Calculated properties

The initial uptake of (2,4-dimethylpentadienyl)(ethylcyclopentadienyl)ruthenium after the inhibitor butanethiol (100 Pa; a layer with a one-molecule gap in each cell wherever it stays) on clean TiN(100) vs. a-SiO2 with 4.1 OH/nm² (precursor partial pressure 10 Pa) was studied in transition-state theory on optB88-vdW//r²SCAN+rVV10 (no better than guessing on published processes) (remark: r2SCAN+rVV10 missed its lab check on sticking probabilities; first steps on ideal surfaces, not a film's selectivity; one patch of a glass that a learned potential made; the limits are for a further step that takes 1 s or no time; the slab has a lower form; this approach missed its lab check on selectivity; uptake on SiO2 is rough; uptake on TiN(100) may be too low), where its lower limit of log10 of the uptake rate on TiN(100) over that on SiO2 (150 °C) equals -73.2, its lower limit of log10 of the uptake rate on TiN(100) over that on SiO2 (250 °C) equals -55.9, its lower limit of log10 of the uptake rate on TiN(100) over that on SiO2 (350 °C) equals -47.9, its upper limit of log10 of the uptake rate on TiN(100) over that on SiO2 (150 °C) equals -62.4, its upper limit of log10 of the uptake rate on TiN(100) over that on SiO2 (250 °C) equals -50.7 and its upper limit of log10 of the uptake rate on TiN(100) over that on SiO2 (350 °C) equals -43.5.